DFT results

beta-Zn2V2O7 (C2/m), -1.5% biaxial strain in the (001) plane by HSE06 -> longest distance from Zn to its first shell of neighbours 2.463 Å
MgZnO$_{2}$ (C2/m), -3% (001) biaxial strain by r2SCAN -> longest distance from Zn to its first shell of neighbours 2.157 Å, strain normal to the (001) plane 2.030 %
Zn$_{3}$SeTe$_{2}$ (C222), -1.5% (001) biaxial strain by HSE06 -> longest distance from Zn to its first shell of neighbours 2.674 Å, strain normal to the (001) plane 1.170 %
Sr$_{3}$Zn$_{2}$Sn$_{2}$ (Immm), +1.5% (001) biaxial strain by r2SCAN -> longest distance from Zn to its first shell of neighbours 2.708 Å, strain normal to the (001) plane -0.919 %
BaNi$_{2}$Zn$_{3}$ (Cmcm) by r2SCAN -> longest distance from Zn to its first shell of neighbours 2.795 Å
MgZn$_{3}$STe$_{3}$ (Amm2), -2% uniaxial deformation along [100] by HSE06 -> longest distance from Zn to its first shell of neighbours 2.705 Å, mean transverse strain 0.562 %
Y$_{4}$ZnPdAu$_{2}$Al$_{8}$ (Cm), +1.5% uniaxial deformation along [001] by r2SCAN -> longest distance from Zn to its first shell of neighbours 3.101 Å, mean transverse strain -0.345 %
Mn$_{6}$ZnSn (Pm), P = 2 GPa by PBEsol -> longest distance from Zn to its first shell of neighbours 2.708 Å, change in volume -1.439 %
Hf$_{4}$Pt$_{4}$Zn$_{3}$Cd (P$\bar{1}$) by r2SCAN -> longest distance from Zn to its first shell of neighbours 3.269 Å
Rh3Zn (Imm2), -1.5% biaxial strain in the (100) plane by r2SCAN -> longest distance from Zn to its first shell of neighbours 2.756 Å, strain normal to the (100) plane 1.301 %
Ca$_{8}$Mg$_{5}$Zn (Cmmm), P = 1 GPa by r2SCAN -> longest distance from Zn to its first shell of neighbours 3.256 Å, change in volume -3.699 %
Sr$_{4}$In$_{2}$Zn$_{6}$Sn$_{3}$Ge$_{5}$ (Fmm2) by r2SCAN -> longest distance from Zn to its first shell of neighbours 2.852 Å